Crystal	Symmetry	System	Theory	Remark	Result
otherwise clean Si0.5Ge0.5(001)-2×1, strained to the lattice of Si (−2.0%)	-	reaction H* + H* → H2(g) (recombinative desorption) at the two atoms of one dimer (Si-H and Si-H), 2.36 nm² cell	r2SCAN+rVV10	not checked against measurements; one random arrangement of the alloy	net reaction energy to the desorbed, separated products 2.00 eV; ΔE(ads. products), pre-desorption reaction energy 1.94 eV; product desorption energy 0.06 eV
4H-SiC	P63mc	Ge on C's site, 4H polytype, hexagonal (h) C site, neutral, averaged over directions	PBEsol (partly with r2SCAN force constants) + T-matrix and Boltzmann transport	the same calculation in r2SCAN missed its lab check	critical defect density nc for a 10% loss of lattice thermal conductivity (LTC) at 300 K 1.8e+18 cm^-3; critical defect density nc for a 50% loss of lattice thermal conductivity (LTC) at 300 K 5e+19 cm^-3
gas-phase reaction Co(iPr-dad)2 → Co(CH3CH(CH3)NCHCHNCHCH3)(iPr-dad) + CH3	-	iPr-dad: 1,4-diisopropyl-1,4-diazabutadiene	a collision-limit estimate on r2SCAN-D4//PBE0-D3(BJ) with Lindemann falloff	not checked against measurements	log10 of an upper bound on the rate constant in s⁻¹ at 300 °C, in 100 Pa of N2 1.6
interstitial H near the interfaces of the Hf0.5Zr0.5O2/SiO2 stack on Si(001)	-	1.5 Å into the amorphous Hf0.5Zr0.5O2 from interface 3, the second interface of SiO2 with Hf0.5Zr0.5O2, bonded to 1 O at charge +1, bonded to 1 Hf at charge -1	r²SCAN	one site in one model; the same calculation in HSE06 missed its lab check	Et − Ev (+1/-1), Si 0.52 eV
gas-phase reaction WF6 + Si(OSiH3)3 → WF5 + SiF(OSiH3)3	-	second reactant: a molecular model of an E′ centre, which is a threefold Si with an unpaired electron; surface modeled: silica	transition-state theory with Eckart tunneling on PW6B95-D3(BJ)//ωB97X-D3(BJ)	not checked against measurements; overstated, as the saddle lies below the reactants; strong spin-orbit coupling is left out	log10(k∞/cm³ molecule⁻¹ s⁻¹) at 100 °C -11.0; log10(k∞/cm³ molecule⁻¹ s⁻¹) at 200 °C -11.6; log10(k∞/cm³ molecule⁻¹ s⁻¹) at 300 °C -12.0; log10(k∞/cm³ molecule⁻¹ s⁻¹) at 400 °C -12.2
amorphous Ga2O3	-	O atom (bonded to 3 Ga; 3.78 Å from the defect) at an O vacancy (charge +2; the missing O was bonded to 3 Ga; nearest metals Ga at 1.9 Å, Ga at 2.1 Å, Ga at 2.3 Å, Ga at 3.0 Å and Ga at 3.1 Å)	LAK on r2SCAN geometries	such values missed their lab check; a learned potential made the glass; includes a lasting rearrangement of the glass	¹⁷O quadrupole coupling C_Q (eQV_zz/h) 5.46 MHz
neutral Zn atom interacting with a neutral Tc atom in vacuum	-	lowest electronic state found, head-on collision, vs. center-of-mass energy	scalar-relativistic r2SCAN	not checked against measurements	internuclear separation at closest approach for E = 300 eV 0.826 Å; internuclear separation at closest approach for E = 1000 eV 0.610 Å; internuclear separation at closest approach for E = 3000 eV 0.4355 Å
gaseous RuI	-	name: ruthenium monoiodide	ωB97M-V without VV10//ωB97X-D3(BJ)	-	permanent dipole moment (PDM) 4.88 D
the gas-phase dissociative ionization e⁻ + OSiMe3 → SiMe3 + O⁺ + 2 e⁻	-	parent molecule: trimethylsiloxyl radical	ωB97M-V//ωB97X-D3(BJ)	not checked against measurements; unsure, as CCSD(T) disagrees	thermochemical threshold Eth(0 K) 18.85 eV
ring opening of adsorbed cyclo[C(O)CCHCHCCHCHCH2] to CCHCHCCHCHCH2CO* on Rh(211)	-	-	rev-vdW-DF2	not checked against measurements	reaction energy relative to isolated adsorbed species, without coadsorbate interactions -1.07 eV
dissociative electron attachment to gas-phase ZrF2Cl2 yielding ZrF2Cl⁻ + Cl	-	-	CCSD(T)//ωB97X-D3(BJ)	not checked against measurements	thermochemical threshold Eth(0 K) 3.76 eV
NiAl (nickel monoaluminide)	Pm-3m	cobalt diffusing by the vacancy mechanism, occupying the Al lattice site, associated with a missing Al atom	RPBE on r2SCAN geometries	-	Co magnetic moment at the saddle point 0.57 μ_B
the Σ33 (118)[1-10] symmetric tilt grain boundary in bcc Ta	-	-	r²SCAN	-	shortest Ta-Ta contact 2.58 Å
a-Si3N4 with 4.3 NH2/nm² and 4.3 NH/nm²	-	reaction N-H* + GeCl4 → N-GeCl3* + HCl, simulation cell cross-section 1.16 nm²	rev-vdW-DF2//r2SCAN+rVV10	r2SCAN+rVV10 missed its lab check on barriers; includes a surface proton's move; its edge-sharing tetrahedra may be unusually reactive; one patch of a glass that a learned potential made; the slab has a lower form	activation barrier relative to the adsorbed state 0.75 eV
unmodified HfO2(001) in the monoclinic phase	-	ordered monolayer of the sulfonic acid C4H10O3S (R-SO3H → RSO3* + H*, R = butyl, H* on a surface anion)	optB88-vdW on rev-vdW-DF2 geometries	this kind of calculation missed its lab check; at one density or more, includes a rearrangement of the surface	coverage Γ with the lowest energy per adsorbed molecule (2.53 or 3.79) 2.53 molecules/nm²
hydrogen interstitial in a-InGaZnO4	-	charge state +1, OH group bound to Ga (1.86 Å) and In (2.17 Å) through O, H···O distance to the next O 1.48 Å	r²SCAN	a learned potential made the glass; this method's wavenumbers just missed their lab check	O-H stretching frequency in the harmonic approximation 2407 1/cm; bond length d(O-H) 1.035 Å; Bader charge of H 0.64 e
the gas-phase dissociative electron attachment e⁻ + GeEt → Ge + C2H5⁻	-	-	B2GP-PLYP-D3(BJ)//ωB97X-D3(BJ)	not checked against measurements; an atom's spin-orbit lowering may be too small	thermochemical threshold Eth(0 K) 2.76 eV
SiF3CH3* → CH3* + SiF3* on Ir(111)	-	-	r2SCAN+rVV10//rev-vdW-DF2	the same calculation in rev-vdW-DF2 missed its lab check; a much lower path may exist; DFT didn't follow the whole path	activation barrier relative to the adsorbed reactant 1.02 eV; Ea,app (from the gas-phase reactant) 0.60 eV
amorphous In-Zn oxide (In:Zn = 1:3)	-	Zn atom (neighbours O at 2.01, 2.02, 2.02 and 2.11 Å; H at 1.80 Å; nearest metal Zn at 2.77 Å; 1.8 Å from the defect) at interstitial H (charge 0; as H on metal; nearest metals Zn at 1.8 Å, Zn at 1.8 Å, Zn at 2.4 Å, Zn at 3.0 Å and Zn at 3.1 Å)	r²SCAN	a learned potential made the glass; the structure isn't a minimum in HSE06; this form is never the stable one in HSE06	atomic s spin population ρs in the PAW sphere -0.003 electrons; p-projected spin density integrated over the atomic PAW sphere 0.013 electrons; d component of the site-projected spin magnetisation (PAW sphere) 0.043 electrons
the gas-phase dissociation Hf(SiMe3)(OMe)3 → Hf(SiMe3)(OMe)2 + OCH3	-	-	r2SCAN-D4//ωB97X-D3(BJ)	not checked against measurements	ΔE_diss(0 K) 5.29 eV
Si-H cleavage reaction between the OH⁻ anion and SiGe in aqueous media (cluster model: Si(GeH3)(SiH3)2-H)	-	extra explicit waters: 3, etchant: 1 M, mechanism: associative, path: alternative to the lowest found	PBE0-D3(BJ)/SMD//B3LYP-D4	this method missed its lab check	Gibbs free energy of activation ΔG‡ at 25 °C for the greatest climb from the reactants or any previously reached minimum 79.2 kJ mol⁻¹
wurtzite aluminium nitride	P63mc	zirconium atom occupying an aluminum lattice site, charge +1, atom: N with 3 Al at 1.89 to 1.91 Å and 1 Zr at 2.04 Å, 2.0 Å from the defect	r²SCAN	-	QTAIM atomic charge of N in the ground state -2.18 e; change in N Bader charge relative to the perfect crystal 0.22 e
diamond cubic elemental silicon	-	sulfur-carbon pair (S(Si)–C(Si)), charge +1, spin 1/2, about C3v symmetry, nucleus: C with 3 Si at 1.91 Å, part of the defect and with the most spin	DD-PBE0 on HSE06 geometries	sensitive to the k-mesh	spin density integrated over the atom's Voronoi cell 0.460 electrons
In-Ga-Zn oxide (amorphous, 2:1:2 metal atomic ratio)	-	In atom (neighbours O at 2.08, 2.11, 2.12 and 2.18 Å; H at 2.04 Å; nearest metal Zn at 2.97 Å; 2.04 Å from the defect) at interstitial H (charge 0; as H on metal; nearest metals Zn at 1.7 Å, In at 2.0 Å, Zn at 3.1 Å, In at 3.2 Å and Ga at 3.3 Å)	r²SCAN	a learned potential made the glass; the structure isn't a minimum in HSE06; this form is never the stable one in HSE06	atomic s spin population ρs in the PAW sphere -0.004 electrons; p-projected spin density integrated over the atomic PAW sphere 0.005 electrons; d component of the site-projected spin magnetisation (PAW sphere) 0.015 electrons
amorphous SiO2 surface with an OH density of 4.1 nm⁻²	-	reaction Ru(tmm)(CO)3 → Ru(tmm)(CO)2* + CO (Ru(tmm)(CO)3 = tricarbonyl(trimethylenemethane)ruthenium) at a full inhibitor layer of tris(dimethylamino)(methyl)silane (bound by SiMe(NMe2)3 + H* → SiC5H15N2* + C2H7N; 1.4 per nm²), less one molecule per cell,, simulation cell cross-section 1.45 nm²	optB88-vdW//r2SCAN+rVV10	not checked against measurements; an unconfirmed saddle; one patch of a glass that a learned potential made; the slab has a lower form	transition-state energy referenced to the reactants at infinite separation 0.84 eV; activation barrier relative to the adsorbed state 1.83 eV; ΔETS, inhibited minus uninhibited surface, each at its best site 0.14 eV
CH2CHCH2O* + O* → CH2CHCHO* + OH* on Ru(0001)	-	-	rev-vdW-DF2	not checked against measurements	reaction energy relative to isolated adsorbed species, without coadsorbate interactions 0.31 eV
Ruddlesden–Popper (RP) compound Ba3Zr2O7	-	(001) film at -2% biaxial strain, space group Ccce	GGA-PBEsol	not checked against measurements	strain energy relative to the unstrained cell 120.4 meV per formula unit; mean of the two in-plane principal stresses (tension taken as positive) -4.6 GPa
C out-diffusion at Si-terminated PtSi(011)	-	axes b < a < c, 1.3 C atoms/nm², from its most stable site 2.37 to 4.73 Å deep to that up to 2.37 Å deep	BEEF-vdW + harmonic transition-state theory on rescaled rev-vdW-DF2 geometries and vibrations	not checked against measurements	log₁₀ rate constant (s⁻¹) at 200 °C 6.2; log₁₀ rate constant (s⁻¹) at 300 °C 7.5; log₁₀ rate constant (s⁻¹) at 400 °C 8.3
the reaction CO* → C* + O* on Co/Si-terminated CoSi(100)	-	-	r2SCAN+rVV10//rev-vdW-DF2	not checked against measurements; the surface itself rearranges; the slab's lower magnetic state isn't used	reaction energy relative to isolated adsorbed species, without coadsorbate interactions 1.52 eV
gaseous WF4	-	-	r2SCAN-D4//PBE0-D3(BJ)	-	S–T gap (positive when the singlet is lower) 46.2 kJ mol⁻¹
surface reaction Al(CH3)3Br_ads → Al(CH3)3_ads + Br_ads on Al3Sc(111), Al/Sc termination	-	-	optB88-vdW//rev-vdW-DF2	the same calculation in rev-vdW-DF2 missed its lab check; an adsorbate has partly split	activation barrier relative to the adsorbed reactant 0.06 eV
ordered Hf0.5Zr0.5O2	P21	fluorine in an interstitial position, atomically ordered alloy	r2SCAN with HSE06 band edges	a lower state may be missing; the guest may have taken a host atom's site; a charge may not be stable; the carriers may be the host's own	highest stable charge q 3 e